Relaxed structures from a DFT study of interstitial Zr at the 30° Shockley partial in Si (Fd-3m)

They can include metastable forms and reference structures, such as a clean host or a free molecule. Learned potentials proposed many of the starting structures, and made any amorphous part.

The defect in the dipole's cell (Si576Zr, charge +1, net moment 1 μB), relaxed in r2SCAN:
577
Lattice="20.5541 -18.8822 0.9265 19.5229 18.8822 -0.7957 0 0 15.3992" pbc="T T T"
Si 11.993 9.028 -0.321
Si 27.567 9.821 -0.264
Si 16.5 5.888 -0.152
Si 25.382 6.668 -0.171
Si 25.363 9.017 -0.182
Si 14.233 9.808 -0.209
Si 14.262 12.177 -0.195
Si 16.55 3.532 -0.084
Si 23.223 3.53 -0.063
Si 23.172 5.882 -0.121
Si 18.725 6.667 -0.122
Si 18.708 9.023 -0.139
Si 20.932 9.805 -0.133
Si 20.942 12.161 -0.106
Si 23.161 12.947 -0.131
Si 16.506 12.954 -0.119
Si 23.198 15.304 -0.065
Si 21.015 2.741 -0.041
Si 16.593 15.312 -0.031
Si 18.827 16.109 -0.009
Si 12.379 -0.411 0.14
Si 18.911 -0.397 0.085
Si 14.55 0.39 0.069
Si 21.115 0.388 0.068
Si 12.42 -2.778 0.266
Si 25.718 -2.739 0.284
Si 28.07 -6.678 0.408
Si 10.287 -6.035 0.436
Si 10.283 -3.727 0.436
Si 30.315 -5.896 0.507
Si 30.25 -3.53 0.49
Si 8.048 -6.729 0.556
Si 5.88 -2.774 0.671
Si 32.6 -2.72 0.813
Si 5.955 -0.393 0.848
Si 3.792 0.409 0.939
Si 39.564 -0.405 1.064
Si 37.377 0.411 1.115
Si 4.067 2.764 1.162
Si 6.335 3.528 1.243
Si 32.79 -0.342 1.259
Si 6.376 5.892 1.319
Si 33.107 3.64 1.452
Si 33.13 5.972 1.489
Si 8.625 6.643 1.518
Si 28.7 6.711 1.609
Si 28.688 9.051 1.632
Si 10.874 9.825 1.581
Si 9.188 -0.625 1.716
Si 10.95 2.694 1.68
Si 30.904 2.883 1.657
Si 13.136 5.879 1.679
Si 26.503 5.896 1.744
Si 15.359 9.03 1.731
Si 13.174 3.516 1.762
Si 26.543 3.544 1.802
Si 19.842 5.88 1.813
Si 15.367 6.667 1.757
Si 22.059 6.663 1.804
Si 22.039 9.015 1.789
Si 17.591 9.808 1.782
Si 24.255 9.797 1.752
Si 24.256 12.146 1.776
Si 17.61 12.167 1.809
Si 19.841 12.951 1.828
Si 17.678 2.744 1.864
Si 24.343 2.746 1.864
Si 19.895 3.526 1.873
Si 19.903 15.308 1.906
Si 22.124 16.106 1.887
Si 15.594 -0.399 2.043
Si 22.25 -0.4 1.995
Si 28.815 -0.375 1.969
Si 11.247 0.368 2.037
Si 17.799 0.392 2.007
Si 24.448 0.393 1.971
Si 17.976 -16.103 2.097
Si 20.2 -15.312 2.079
Si 20.162 -3.535 2.119
Si 15.72 -2.753 2.129
Si 22.375 -2.752 2.13
Si 20.243 -12.956 2.151
Si 22.473 -12.176 2.168
Si 15.823 -12.147 2.206
Si 15.82 -9.801 2.231
Si 22.484 -9.817 2.198
Si 18.036 -9.021 2.194
Si 24.716 -9.042 2.245
Si 18.01 -6.67 2.181
Si 24.701 -6.68 2.226
Si 13.568 -5.905 2.243
Si 20.227 -5.889 2.172
Si 13.523 -3.552 2.192
Si 26.883 -3.532 2.232
Si 11.386 -9.065 2.349
Si 26.932 -5.895 2.306
Si 9.17 -2.884 2.328
Si 29.102 -2.699 2.331
Si 30.872 0.628 2.28
Si 29.197 -9.858 2.403
Si 11.373 -6.727 2.371
Si 31.449 -6.678 2.472
Si 6.944 -5.959 2.5
Si 6.963 -3.62 2.546
Si 33.695 -5.913 2.643
Si 33.752 -3.546 2.729
Si 7.26 0.364 2.696
Si 36.022 -2.764 2.805
Si 2.724 -0.407 2.858
Si 0.536 0.403 2.907
Si 36.287 -0.409 3.02
Si 34.124 0.404 3.111
Si 7.479 2.705 3.151
Si 34.202 2.784 3.311
Si 32.023 6.73 3.432
Si 9.749 3.431 3.537
Si 9.753 5.822 3.477
Si 29.786 6.029 3.549
Si 11.993 9.023 3.534
Si 29.788 3.721 3.551
Si 11.989 6.644 3.579
Si 14.23 9.813 3.642
Si 27.582 9.807 3.586
Si 14.317 2.736 3.729
Si 27.651 2.769 3.726
Si 16.495 5.882 3.698
Si 23.181 5.883 3.728
Si 18.721 6.664 3.729
Si 25.392 6.674 3.678
Si 18.708 9.021 3.71
Si 25.368 9.023 3.668
Si 20.932 9.805 3.717
Si 14.254 12.184 3.662
Si 20.948 12.161 3.741
Si 23.171 12.948 3.717
Si 16.496 12.954 3.733
Si 21.022 2.743 3.808
Si 16.543 3.525 3.769
Si 23.23 3.531 3.785
Si 16.548 15.314 3.812
Si 23.224 15.305 3.781
Si 18.791 16.108 3.834
Si 18.946 -0.394 3.928
Si 25.516 -0.399 3.931
Si 21.147 0.391 3.915
Si 27.689 0.402 3.868
Si 21.283 -16.112 3.996
Si 16.889 -15.304 4.043
Si 23.524 -15.32 4.021
Si 19.044 -2.748 4.032
Si 12.226 -0.428 4.048
Si 14.438 0.387 3.951
Si 23.577 -12.961 4.096
Si 16.919 -12.949 4.111
Si 19.139 -12.167 4.085
Si 19.143 -9.811 4.115
Si 21.367 -9.032 4.119
Si 21.344 -6.676 4.105
Si 16.898 -5.889 4.107
Si 23.569 -5.899 4.135
Si 16.839 -3.537 4.055
Si 23.51 -3.543 4.071
Si 12.413 -2.774 4.124
Si 25.727 -2.746 4.115
Si 25.819 -12.189 4.161
Si 12.505 -9.823 4.249
Si 25.841 -9.822 4.184
Si 14.711 -9.024 4.166
Si 14.689 -6.676 4.157
Si 28.081 -9.044 4.3
Si 28.086 -6.665 4.255
Si 10.243 -5.914 4.293
Si 10.223 -3.554 4.3
Si 30.335 -3.459 4.299
Si 8.046 -6.728 4.408
Si 30.324 -5.847 4.35
Si 5.925 -2.794 4.515
Si 32.619 -2.725 4.636
Si 6.138 -0.432 4.635
Si 3.933 0.392 4.741
Si 30.928 0.616 4.734
Si 39.497 -0.406 4.946
Si 32.985 -0.397 5.002
Si 37.305 0.402 5.006
Si 4.088 2.756 5.001
Si 6.35 3.519 5.076
Si 6.386 5.887 5.16
Si 33.132 3.622 5.258
Si 33.14 5.959 5.326
Si 30.933 2.87 5.379
Si 8.631 6.644 5.363
Si 10.873 9.838 5.428
Si 10.922 2.679 5.546
Si 13.127 5.867 5.534
Si 28.695 6.723 5.511
Si 28.686 9.059 5.508
Si 13.158 3.499 5.617
Si 26.539 3.547 5.65
Si 26.499 5.899 5.601
Si 15.361 6.658 5.606
Si 15.358 9.021 5.576
Si 22.038 9.015 5.638
Si 17.59 9.803 5.63
Si 24.254 9.794 5.604
Si 24.251 12.142 5.631
Si 28.986 -0.358 5.715
Si 17.683 2.746 5.712
Si 24.342 2.747 5.719
Si 19.899 3.528 5.722
Si 19.845 5.882 5.661
Si 22.062 6.663 5.652
Si 17.614 12.163 5.653
Si 19.844 12.95 5.672
Si 19.9 15.308 5.737
Si 22.128 16.107 5.72
Si 17.825 0.395 5.834
Si 20.187 -15.315 5.933
Si 15.629 -0.399 5.851
Si 22.243 -0.401 5.866
Si 24.439 0.394 5.851
Si 17.959 -16.111 5.951
Si 20.237 -12.957 6.003
Si 22.467 -12.173 6.02
Si 15.827 -12.149 6.05
Si 22.484 -9.814 6.048
Si 18.036 -9.022 6.044
Si 18.009 -6.67 6.035
Si 20.225 -5.889 6.024
Si 13.529 -3.554 6.043
Si 20.163 -3.536 5.967
Si 15.725 -2.752 5.972
Si 22.376 -2.753 5.974
Si 11.089 0.348 5.988
Si 15.821 -9.801 6.081
Si 24.718 -9.035 6.096
Si 24.708 -6.672 6.073
Si 13.573 -5.905 6.087
Si 26.942 -5.882 6.148
Si 26.904 -3.515 6.066
Si 29.139 -2.693 6.141
Si 11.384 -9.061 6.177
Si 11.376 -6.726 6.175
Si 29.2 -9.856 6.251
Si 31.442 -6.661 6.315
Si 9.144 -2.875 6.307
Si 6.937 -5.963 6.356
Si 6.946 -3.625 6.427
Si 33.689 -5.903 6.505
Si 33.735 -3.534 6.57
Si 2.787 -0.406 6.649
Si 35.998 -2.763 6.67
Si 0.597 0.401 6.708
Si 7.092 0.393 6.651
Si 36.171 -0.4 6.917
Si 9.142 -0.622 6.962
Si 33.97 0.429 7.004
Si 7.449 2.723 7.021
Si 34.167 2.79 7.162
Si 9.745 5.828 7.331
Si 32.029 6.724 7.272
Si 9.733 3.44 7.393
Si 29.85 3.549 7.382
Si 29.831 5.909 7.39
Si 11.983 6.647 7.428
Si 11.991 9.027 7.379
Si 27.567 9.822 7.44
Si 16.5 5.889 7.548
Si 25.384 6.667 7.533
Si 25.363 9.016 7.52
Si 14.234 9.799 7.488
Si 14.266 12.163 7.496
Si 14.33 2.736 7.576
Si 27.661 2.766 7.567
Si 16.549 3.533 7.617
Si 23.228 3.53 7.637
Si 23.174 5.882 7.581
Si 18.725 6.668 7.579
Si 18.707 9.025 7.561
Si 20.931 9.806 7.567
Si 20.94 12.162 7.593
Si 16.505 12.948 7.578
Si 23.16 12.948 7.569
Si 16.574 15.308 7.645
Si 23.195 15.304 7.633
Si 25.635 -0.395 7.746
Si 27.849 0.421 7.655
Si 21.02 2.741 7.66
Si 18.814 16.107 7.676
Si 21.296 -16.113 7.835
Si 12.377 -0.41 7.842
Si 18.918 -0.396 7.789
Si 14.549 0.39 7.771
Si 21.126 0.388 7.775
Si 16.869 -15.311 7.894
Si 23.535 -15.323 7.859
Si 23.582 -12.963 7.938
Si 19.133 -12.17 7.936
Si 16.834 -3.535 7.906
Si 23.514 -3.537 7.911
Si 19.04 -2.748 7.881
Si 25.735 -2.746 7.946
Si 16.911 -12.954 7.961
Si 25.824 -12.194 8.005
Si 19.144 -9.813 7.964
Si 25.842 -9.825 8.03
Si 14.706 -9.029 8.016
Si 21.367 -9.031 7.969
Si 14.68 -6.679 8.009
Si 21.349 -6.674 7.953
Si 16.89 -5.888 7.958
Si 23.574 -5.894 7.981
Si 12.419 -2.777 7.967
Si 12.492 -9.813 8.096
Si 28.081 -9.044 8.147
Si 28.082 -6.664 8.101
Si 10.286 -6.034 8.138
Si 10.283 -3.726 8.139
Si 30.308 -3.451 8.144
Si 30.317 -5.842 8.201
Si 8.048 -6.729 8.258
Si 5.878 -2.775 8.37
Si 32.582 -2.719 8.478
Si 5.952 -0.393 8.548
Si 3.788 0.409 8.637
Si 39.576 -0.408 8.753
Si 37.394 0.404 8.792
Si 32.841 -0.385 8.925
Si 4.066 2.764 8.861
Si 6.334 3.529 8.942
Si 6.376 5.893 9.018
Si 33.12 3.62 9.126
Si 33.136 5.958 9.177
Si 8.625 6.646 9.217
Si 30.915 2.876 9.348
Si 28.703 6.713 9.316
Si 28.689 9.053 9.336
Si 10.872 9.837 9.276
Si 9.185 -0.625 9.417
Si 10.95 2.694 9.38
Si 13.136 5.879 9.379
Si 26.509 5.892 9.447
Si 15.359 9.028 9.431
Si 13.173 3.516 9.462
Si 26.555 3.537 9.502
Si 19.842 5.881 9.513
Si 15.367 6.667 9.457
Si 22.06 6.664 9.504
Si 22.038 9.016 9.489
Si 17.59 9.809 9.483
Si 24.254 9.797 9.453
Si 24.254 12.146 9.476
Si 17.609 12.169 9.509
Si 19.839 12.953 9.528
Si 17.679 2.745 9.564
Si 24.355 2.745 9.563
Si 19.896 3.527 9.572
Si 19.892 15.31 9.598
Si 22.117 16.107 9.583
Si 15.595 -0.399 9.743
Si 22.287 -0.398 9.693
Si 28.85 -0.377 9.657
Si 11.245 0.368 9.738
Si 17.799 0.392 9.707
Si 24.501 0.394 9.665
Si 17.977 -16.109 9.786
Si 20.2 -15.315 9.774
Si 20.242 -12.958 9.848
Si 20.167 -3.533 9.813
Si 15.721 -2.752 9.83
Si 22.382 -2.751 9.816
Si 15.825 -12.15 9.902
Si 22.472 -12.177 9.866
Si 15.821 -9.802 9.929
Si 22.484 -9.818 9.896
Si 18.037 -9.022 9.892
Si 24.716 -9.042 9.943
Si 18.012 -6.67 9.88
Si 24.702 -6.68 9.921
Si 13.568 -5.904 9.943
Si 20.229 -5.887 9.87
Si 13.524 -3.551 9.893
Si 26.872 -3.532 9.903
Si 30.929 0.606 9.91
Si 26.932 -5.894 9.998
Si 9.168 -2.884 10.029
Si 29.083 -2.708 9.989
Si 29.197 -9.854 10.101
Si 11.386 -9.064 10.05
Si 11.373 -6.726 10.072
Si 31.443 -6.661 10.16
Si 6.942 -5.958 10.201
Si 6.961 -3.619 10.246
Si 33.704 -5.94 10.339
Si 33.794 -3.58 10.321
Si 7.256 0.365 10.396
Si 36.046 -2.772 10.509
Si 2.721 -0.406 10.558
Si 0.532 0.402 10.607
Si 36.343 -0.418 10.711
Si 34.2 0.418 10.712
Si 7.478 2.705 10.85
Si 34.219 2.792 10.995
Si 32.032 6.72 11.125
Si 9.748 3.432 11.236
Si 29.804 3.706 11.249
Si 9.752 5.823 11.176
Si 29.796 6.018 11.249
Si 11.992 9.026 11.227
Si 11.987 6.646 11.276
Si 14.231 9.809 11.344
Si 27.582 9.808 11.287
Si 14.317 2.736 11.428
Si 27.665 2.767 11.434
Si 16.495 5.883 11.399
Si 23.182 5.882 11.427
Si 18.721 6.665 11.428
Si 25.393 6.671 11.377
Si 18.707 9.022 11.41
Si 25.369 9.022 11.367
Si 20.931 9.806 11.416
Si 14.259 12.18 11.364
Si 20.947 12.164 11.441
Si 23.169 12.949 11.416
Si 16.5 12.954 11.439
Si 21.025 2.743 11.505
Si 16.543 3.526 11.468
Si 23.234 3.528 11.482
Si 16.559 15.314 11.523
Si 23.218 15.307 11.479
Si 18.798 16.109 11.539
Si 18.953 -0.394 11.622
Si 25.565 -0.387 11.644
Si 14.437 0.387 11.65
Si 21.157 0.39 11.604
Si 27.766 0.398 11.588
Si 21.28 -16.113 11.693
Si 16.902 -15.299 11.735
Si 23.521 -15.322 11.72
Si 19.05 -2.748 11.729
Si 12.225 -0.428 11.747
Si 23.575 -12.963 11.794
Si 16.924 -12.945 11.808
Si 19.143 -12.165 11.783
Si 19.145 -9.809 11.813
Si 21.368 -9.031 11.817
Si 21.345 -6.675 11.804
Si 16.9 -5.89 11.806
Si 23.571 -5.897 11.83
Si 16.843 -3.538 11.754
Si 23.5 -3.541 11.763
Si 12.413 -2.774 11.823
Si 25.713 -2.738 11.782
Si 25.817 -12.191 11.86
Si 12.508 -9.831 11.946
Si 25.837 -9.825 11.882
Si 14.713 -9.026 11.864
Si 14.69 -6.677 11.856
Si 28.083 -6.668 11.948
Si 30.28 -3.47 11.94
Si 28.076 -9.047 11.998
Si 10.243 -5.915 11.993
Si 30.316 -5.847 12.05
Si 10.223 -3.554 12
Si 8.045 -6.727 12.108
Si 5.92 -2.793 12.213
Si 32.761 -2.832 12.249
Si 6.135 -0.431 12.335
Si 31 0.597 12.34
Si 3.929 0.392 12.443
Si 39.499 -0.404 12.654
Si 33.188 -0.253 12.681
Si 37.31 0.411 12.714
Si 4.086 2.756 12.701
Si 6.348 3.519 12.776
Si 6.385 5.887 12.859
Si 33.141 3.606 12.957
Si 33.142 5.948 13.023
Si 30.941 2.837 13.078
Si 8.631 6.644 13.062
Si 10.874 9.837 13.124
Si 10.922 2.68 13.245
Si 13.127 5.868 13.232
Si 28.698 6.716 13.209
Si 28.688 9.054 13.206
Si 13.158 3.5 13.316
Si 26.539 3.543 13.35
Si 26.5 5.897 13.3
Si 15.361 6.659 13.307
Si 22.061 6.663 13.35
Si 15.357 9.022 13.279
Si 22.038 9.015 13.337
Si 17.591 9.803 13.331
Si 24.253 9.795 13.302
Si 24.251 12.143 13.33
Si 17.683 2.746 13.41
Si 24.34 2.747 13.419
Si 19.899 3.528 13.418
Si 19.845 5.882 13.359
Si 17.616 12.163 13.357
Si 19.845 12.951 13.375
Si 19.903 15.309 13.443
Si 22.129 16.107 13.423
Si 15.63 -0.4 13.547
Si 29.017 -0.338 13.523
Si 17.826 0.394 13.527
Si 24.438 0.394 13.544
Si 20.19 -15.312 13.633
Si 22.242 -0.401 13.559
Si 17.96 -16.102 13.651
Si 20.238 -12.955 13.703
Si 15.828 -12.152 13.749
Si 22.467 -12.173 13.719
Si 22.482 -9.814 13.747
Si 18.037 -9.023 13.744
Si 18.009 -6.67 13.734
Si 20.226 -5.89 13.723
Si 13.53 -3.555 13.741
Si 20.165 -3.536 13.668
Si 15.726 -2.753 13.67
Si 22.379 -2.752 13.675
Si 11.089 0.348 13.687
Si 15.821 -9.803 13.779
Si 24.716 -9.04 13.795
Si 24.7 -6.677 13.773
Si 13.573 -5.907 13.785
Si 26.938 -5.898 13.847
Si 26.799 -3.531 13.765
Si 29.033 -2.824 13.821
Si 29.198 -9.855 13.949
Si 11.386 -9.067 13.874
Si 11.377 -6.73 13.872
Si 31.445 -6.663 14.006
Si 9.143 -2.874 14.006
Zr 31.396 -1.662 13.951
Si 6.936 -5.961 14.055
Si 6.944 -3.624 14.125
Si 33.689 -5.904 14.204
Si 33.816 -3.541 14.276
Si 7.093 0.393 14.35
Si 36.041 -2.747 14.399
Si 2.784 -0.405 14.354
Si 0.593 0.402 14.418
Si 36.17 -0.384 14.632
Si 9.143 -0.622 14.66
Si 7.45 2.723 14.72
Si 33.987 0.516 14.757
Si 34.183 2.857 14.897
Si 9.745 5.829 15.03
Si 32.028 6.715 14.97
Si 9.733 3.441 15.092
Si 29.844 3.527 15.081
Si 29.831 5.894 15.086
Si 11.984 6.648 15.127
Si 14.331 2.736 15.274
Si 27.649 2.76 15.271
Si 27.78 0.412 15.394
Si 21.294 -16.112 15.537
Si 25.58 -0.395 15.465
Si 16.888 -15.287 15.601
Si 23.533 -15.324 15.56
Si 23.58 -12.965 15.638
Si 19.141 -12.16 15.637
Si 16.834 -3.536 15.605
Si 23.502 -3.539 15.625
Si 19.041 -2.75 15.581
Si 16.921 -12.936 15.664
Si 25.822 -12.199 15.705
Si 19.147 -9.806 15.665
Si 25.837 -9.831 15.731
Si 14.704 -9.032 15.715
Si 21.37 -9.028 15.67
Si 14.678 -6.682 15.708
Si 21.348 -6.673 15.654
Si 16.889 -5.89 15.658
Si 23.573 -5.895 15.685
Si 12.491 -9.82 15.794
Si 28.075 -9.056 15.848
